Computed values

Pt7Pd2 (space group P-62m) by PET-OMat-S (machine-learned potential) -> incompressibility 218 GPa